Simulation summary

1. reaction NiCp2* + H* → Ni(Cp)* + CpH* on Ni(111): harmonic transition-state theory on r2SCAN+rVV10//rev-vdW-DF2 (remark: the same calculation in rev-vdW-DF2 missed its lab check on barriers; its magnetic state may differ from rev-vdW-DF2's; the path may rise further; only an estimate, as no saddle converged) log10 of the forward rate constant in s⁻¹ (200 °C, per site at unit coverages) 6.2, log10 of the forward rate constant in s⁻¹ (300 °C, per site at unit coverages) 7.2, log10 of the forward rate constant in s⁻¹ (400 °C, per site at unit coverages) 7.9, log10 of the backward rate constant in s⁻¹ (300 °C, per site at unit coverages) -0.5
2. reaction Al(N(CH3)2)F2* → Al(N(CH3)2)F* + F* on Al-terminated D023-ZrAl3(110): harmonic transition-state theory on rev-vdW-DF2 (remark: this method missed its lab check on barriers) log10 of the forward rate constant in s⁻¹ (200 °C) 8.3, log10 of the forward rate constant in s⁻¹ (300 °C) 9.2, log10 of the forward rate constant in s⁻¹ (400 °C) 9.8, log10 of the backward rate constant in s⁻¹ (300 °C, per site at unit coverages) 10.9, log10 of the reaction probability per collision from the gas (300 °C) 0.0
3. reaction Hf(N(CH3)2)3(NH)* → Hf(HN(CH3)2)(N(CH3)2)2N* on Hf/N-terminated HfN(100): harmonic transition-state theory on RPBE//rev-vdW-DF2 log10 of the forward rate constant in s⁻¹ (200 °C) -6.4, log10 of the forward rate constant in s⁻¹ (300 °C) -3.2, log10 of the forward rate constant in s⁻¹ (400 °C) -1.0, log10 of the backward rate constant in s⁻¹ (300 °C) 5.4
4. reaction Cu(P(CH3)3)(Cp)* → Cu(P(CH3)3)* + (Cp)* on Al-terminated θ-CuAl2(001) precovered with 15.9 Al per nm², surface cell area 1.83 nm²: harmonic transition-state theory on rev-vdW-DF2 (remark: this method missed its lab check on clean surfaces' barriers; an adsorbed state may be short-lived; the saddle has no imaginary mode on a rigid slab; the saddle is mainly another motion than the bond's breaking; may be too fast, as any rise to the separated fragments isn't counted) log10 of the forward rate constant in s⁻¹ (200 °C) 10.4, log10 of the forward rate constant in s⁻¹ (300 °C) 10.8, log10 of the forward rate constant in s⁻¹ (400 °C) 11.0
5. the reaction SiH4* → SiH3* + H* on Si-terminated CoSi2(111) precovered with 2.7 (Cp) per nm², 1.49 nm² cell: harmonic transition-state theory on rev-vdW-DF2 (remark: this method missed its lab check on clean surfaces' barriers; the barrier may be too high, as the path starts above the reactants' lowest state; the layer rearranges into a higher form than its reference, and a lower one may exist; the search may have missed a lower arrangement of the layer; the saddle is mainly another motion than the bond's breaking) log10 of the forward rate constant in s⁻¹ (200 °C) 3.9, log10 of the forward rate constant in s⁻¹ (300 °C) 5.2, log10 of the forward rate constant in s⁻¹ (400 °C) 6.1, log10 of the backward rate constant in s⁻¹ (300 °C, per site at unit coverages) 1.5, log10 of the reaction probability per collision from the gas (300 °C, if the layer doesn't block it) -6.6
6. the reaction MoBr4* → MoBr3* + Br* on Mo(110) precovered with 10.7 Si per nm², 1.12 nm² cell: harmonic transition-state theory on r2SCAN+rVV10//rev-vdW-DF2 (remark: the same calculation in rev-vdW-DF2 missed its lab check on clean surfaces' barriers; no saddle was found on the path; may be too fast, as any rise to the separated fragments isn't counted) log10 of the forward rate constant in s⁻¹ (200 °C) 13.0, log10 of the forward rate constant in s⁻¹ (300 °C) 13.1, log10 of the forward rate constant in s⁻¹ (400 °C) 13.1, log10 of the reaction probability per collision from the gas (300 °C) 0.0
7. the reaction NH3* + Cl* → NH2* + HCl* on Al/Ru-terminated RuAl(110): harmonic transition-state theory on rev-vdW-DF2 (remark: this method missed its lab check on barriers) log10 of the forward rate constant in s⁻¹ (200 °C, per site at unit coverages) -3.4, log10 of the forward rate constant in s⁻¹ (300 °C, per site at unit coverages) -0.6, log10 of the forward rate constant in s⁻¹ (400 °C, per site at unit coverages) 1.4, log10 of the backward rate constant in s⁻¹ (300 °C, per site at unit coverages) 11.0
8. reaction Ir(CH2CHCHCH2)(Cp)* → Ir(CH2CHCCH2)(Cp)* + H* on Ir(111) precovered with 7.4 O per nm², surface cell area 1.61 nm²: harmonic transition-state theory on RPBE//rev-vdW-DF2 (remark: may be too fast, as any rise to the separated fragments isn't counted; the reactant is unbound in this method, so this means little) log10 of the forward rate constant in s⁻¹ (200 °C) 7.3, log10 of the forward rate constant in s⁻¹ (300 °C) 8.5, log10 of the forward rate constant in s⁻¹ (400 °C) 9.3
9. elementary step HCOOH* → CHOH* + O* on CH2CHCHCH2-covered Ru(0001) with 2.0 preadsorbed CH2CHCHCH2 per nm², surface cell area 1.02 nm²: harmonic transition-state theory on r2SCAN+rVV10//rev-vdW-DF2 (remark: the same calculation in rev-vdW-DF2 missed its lab check on clean surfaces' barriers) log10 of the forward rate constant in s⁻¹ (200 °C) 4.1, log10 of the forward rate constant in s⁻¹ (300 °C) 5.6, log10 of the forward rate constant in s⁻¹ (400 °C) 6.6
10. elementary step *SiICH2CHCH2 → *SiCH2CHCH2 + *I on the Ni/Si-terminated (010) facet of NiSi in the cell setting with b < a < c: harmonic transition-state theory on optB88-vdW//rev-vdW-DF2 (remark: the same calculation in rev-vdW-DF2 missed its lab check on barriers) log10 of the forward rate constant in s⁻¹ (200 °C) 10.9, log10 of the forward rate constant in s⁻¹ (300 °C) 11.2, log10 of the forward rate constant in s⁻¹ (400 °C) 11.3, log10 of the backward rate constant in s⁻¹ (300 °C, per site at unit coverages) 10.8
11. CF3C(O)2CC(CF3)O* → CF3C(O)CC(CF3)O* + O* on Rh(100): harmonic transition-state theory on rev-vdW-DF2 (remark: this method missed its lab check on barriers) log10 of the forward rate constant in s⁻¹ (200 °C) 11.4, log10 of the forward rate constant in s⁻¹ (300 °C) 11.7, log10 of the forward rate constant in s⁻¹ (400 °C) 12.0, log10 of the backward rate constant in s⁻¹ (300 °C, per site at unit coverages) 2.4
12. SiI2(a) → SiI(a) + I(a) on Ti5Si3(0001)-Si/Ti: harmonic transition-state theory on optB88-vdW//rev-vdW-DF2 (remark: the same calculation in rev-vdW-DF2 missed its lab check on barriers; the program warned about an electronic state; further bonds break past the saddle) log10 of the forward rate constant in s⁻¹ (200 °C) 2.5, log10 of the forward rate constant in s⁻¹ (300 °C) 4.3, log10 of the forward rate constant in s⁻¹ (400 °C) 5.6, log10 of the backward rate constant in s⁻¹ (300 °C, per site at unit coverages) -3.8, log10 of the reaction probability per collision from the gas (300 °C) 0.0
13. the reaction SiH3N(CH3)2* → SiH2N(CH3)2* + H* on Si-terminated IrSi(011) (axes b < a < c) precovered with 7.6 Cl per nm², 1.57 nm² cell: harmonic transition-state theory on r2SCAN+rVV10//rev-vdW-DF2 (remark: the same calculation in rev-vdW-DF2 missed its lab check on clean surfaces' barriers; it may split as it lands; the layer rearranges into a higher form than its reference, and a lower one may exist; may be too fast, as any rise to the separated fragments isn't counted) log10 of the forward rate constant in s⁻¹ (200 °C) 5.3, log10 of the forward rate constant in s⁻¹ (300 °C) 6.0, log10 of the forward rate constant in s⁻¹ (400 °C) 6.5
14. elementary step SiH3N(CH3)2* ⟶ N(CH3)2* + SiH3* on Mo3Si(110) (Si termination) precovered with 3.7 PF3/nm², surface cell area 1.35 nm²: harmonic transition-state theory on optB88-vdW//rev-vdW-DF2 (remark: the same calculation in rev-vdW-DF2 missed its lab check on clean surfaces' barriers; the layer rearranges into a higher form than its reference, and a lower one may exist; may be too fast, as any rise to the separated fragments isn't counted) log10 of the forward rate constant in s⁻¹ (200 °C) 0.7, log10 of the forward rate constant in s⁻¹ (300 °C) 3.1, log10 of the forward rate constant in s⁻¹ (400 °C) 4.8
15. surface reaction SiBrCH3(a) → SiCH3(a) + Br(a) on the Si termination of HfSi(210) (unit cell axes b < c < a): harmonic transition-state theory on r2SCAN+rVV10//rev-vdW-DF2 (remark: the same calculation in rev-vdW-DF2 missed its lab check on barriers; only an estimate, as no saddle converged) log10 of the forward rate constant in s⁻¹ (200 °C) 11.8, log10 of the forward rate constant in s⁻¹ (300 °C) 12.0, log10 of the forward rate constant in s⁻¹ (400 °C) 12.1, log10 of the backward rate constant in s⁻¹ (300 °C, per site at unit coverages) 12.2
16. decomposition of surface-bound Al(CH3)3Cl to surface-bound Al(CH3)2Cl and CH3 on aluminum-terminated Ni2Al3(10-11): harmonic transition-state theory on rev-vdW-DF2 (remark: this method missed its lab check on barriers; no saddle, as the path falls straight to the products) log10 of the forward rate constant in s⁻¹ (200 °C) 9.8, log10 of the forward rate constant in s⁻¹ (300 °C) 10.0, log10 of the forward rate constant in s⁻¹ (400 °C) 10.1, log10 of the backward rate constant in s⁻¹ (300 °C, per site at unit coverages) 2.9
17. cyclo[CH2CH2CHCHCHCHCHCH]* → cyclo[CH2CHCHCHCHCHCHCH]* + H* step on η2-CuAl(001) (Al/Cu termination, axes b < c < a): harmonic transition-state theory on rev-vdW-DF2 (remark: this method missed its lab check on barriers) log10 of the forward rate constant in s⁻¹ (200 °C) 2.0, log10 of the forward rate constant in s⁻¹ (300 °C) 4.0, log10 of the forward rate constant in s⁻¹ (400 °C) 5.3, log10 of the backward rate constant in s⁻¹ (300 °C, per site at unit coverages) 6.3, log10 of the reaction probability per collision from the gas (300 °C) 0.0
18. surface Al(C2H5)3 splitting into Al(C2H5)2 and C2H5, all adsorbed, on Al/Rh-terminated RhAl(110) precovered with 5.9 Cl per nm², surface cell area 1.01 nm²: harmonic transition-state theory on optB88-vdW//rev-vdW-DF2 (remark: the same calculation in rev-vdW-DF2 missed its lab check on clean surfaces' barriers; the layer rearranges into a higher form than its reference, and a lower one may exist; it may split as it lands; the saddle has no imaginary mode on a rigid slab; may be too fast, as any rise to the separated fragments isn't counted) log10 of the forward rate constant in s⁻¹ (200 °C) 9.1, log10 of the forward rate constant in s⁻¹ (300 °C) 9.7, log10 of the forward rate constant in s⁻¹ (400 °C) 10.1
19. the reaction cyclo[CCCH2CHCCHCH2CH]* + O* → cyclo[CCCHCH2CHCCHCH]* + OH* on Pt(111): harmonic transition-state theory on RPBE//rev-vdW-DF2 log10 of the forward rate constant in s⁻¹ (200 °C, per site at unit coverages) -1.4, log10 of the forward rate constant in s⁻¹ (300 °C, per site at unit coverages) 1.2, log10 of the forward rate constant in s⁻¹ (400 °C, per site at unit coverages) 3.0, log10 of the backward rate constant in s⁻¹ (300 °C, per site at unit coverages) 1.5
20. TaH3(ads) → TaH2(ads) + H(ads) on ε-TaN(10-11) (N termination): harmonic transition-state theory on r2SCAN+rVV10//rev-vdW-DF2 (remark: the same calculation in rev-vdW-DF2 missed its lab check on barriers) log10 of the forward rate constant in s⁻¹ (200 °C) 5.8, log10 of the forward rate constant in s⁻¹ (300 °C) 7.0, log10 of the forward rate constant in s⁻¹ (400 °C) 7.9, log10 of the backward rate constant in s⁻¹ (300 °C, per site at unit coverages) 5.6
21. SiI2OH* → SiI2* + OH* on the Mo/Si-terminated tetragonal MoSi2(110) surface: harmonic transition-state theory on RPBE//rev-vdW-DF2 log10 of the forward rate constant in s⁻¹ (200 °C) 1.1, log10 of the forward rate constant in s⁻¹ (300 °C) 3.0, log10 of the forward rate constant in s⁻¹ (400 °C) 4.3, log10 of the backward rate constant in s⁻¹ (300 °C, per site at unit coverages) 10.1
22. decomposition of surface-bound Al(C2H5)Cl2 to surface-bound AlCl2 and C2H5 on aluminum-terminated NiAl(100): harmonic transition-state theory on optB88-vdW//rev-vdW-DF2 (remark: the same calculation in rev-vdW-DF2 missed its lab check on barriers) log10 of the forward rate constant in s⁻¹ (200 °C) 5.8, log10 of the forward rate constant in s⁻¹ (300 °C) 6.8, log10 of the forward rate constant in s⁻¹ (400 °C) 7.6, log10 of the backward rate constant in s⁻¹ (300 °C, per site at unit coverages) 7.1, log10 of the reaction probability per collision from the gas (300 °C) 0.0
23. MeCp–SiCl bond breaking, cyclo[C(CH3)(SiCl)CHCHCHCH]* → (MeCp)* + SiCl*, on Si-terminated ZrSi2 (021) (lattice parameters c < a < b): harmonic transition-state theory on RPBE//rev-vdW-DF2 log10 of the forward rate constant in s⁻¹ (200 °C) 11.2, log10 of the forward rate constant in s⁻¹ (300 °C) 11.6, log10 of the forward rate constant in s⁻¹ (400 °C) 11.9, log10 of the backward rate constant in s⁻¹ (300 °C, per site at unit coverages) 2.1
24. Al(CH3)3* ⟶ Al(CH3)2* + CH3* on Al/Co-terminated CoAl(110) with a prior CH3 areal density of 6.6 per nm², surface cell area 0.91 nm²: harmonic transition-state theory on optB88-vdW//rev-vdW-DF2 (remark: the same calculation in rev-vdW-DF2 missed its lab check on clean surfaces' barriers; the layer rearranges into a higher form than its reference, and a lower one may exist; only an estimate, as no saddle converged; DFT didn't follow the whole path) log10 of the forward rate constant in s⁻¹ (200 °C) -11.1, log10 of the forward rate constant in s⁻¹ (300 °C) -7.5, log10 of the forward rate constant in s⁻¹ (400 °C) -4.9, log10 of the reaction probability per collision from the gas (300 °C, if the layer doesn't block it) -18.7
25. reaction PtCl2(CO)2* + H* → PtCl(CO)2* + HCl* on Si-terminated PtSi(011) (axes b < a < c) precovered with 2.5 H per nm², surface cell area 1.58 nm²: harmonic transition-state theory on RPBE//rev-vdW-DF2 (remark: a pose with a barely broken bond is lower; an adsorbed state may be short-lived; it may split as it lands; the barrier may be too high, as the path starts above the reactants' lowest state; may be too fast, as any rise to the separated fragments isn't counted) log10 of the forward rate constant in s⁻¹ (200 °C, per site at unit coverages) 2.3, log10 of the forward rate constant in s⁻¹ (300 °C, per site at unit coverages) 4.2, log10 of the forward rate constant in s⁻¹ (400 °C, per site at unit coverages) 5.5
26. the reaction Ti(C6H6)2* → Ti(cyclo[CCHCHCHCHCH])(C6H6)* + H* on Si-terminated C54-TiSi2(111) precovered with 13.2 H per nm², 1.82 nm² cell: harmonic transition-state theory on optB88-vdW//rev-vdW-DF2 (remark: the same calculation in rev-vdW-DF2 missed its lab check on clean surfaces' barriers; the surface itself rearranges; the layer rearranges into a lower form than its reference; the layer has a lower arrangement that the search missed; counts from the reactant's rearranged layer; the search may have missed a lower arrangement of the layer; may include a further rebuilding of the surface; may be too fast, as any rise to the separated fragments isn't counted) log10 of the forward rate constant in s⁻¹ (200 °C) 2.7, log10 of the forward rate constant in s⁻¹ (300 °C) 4.3, log10 of the forward rate constant in s⁻¹ (400 °C) 5.5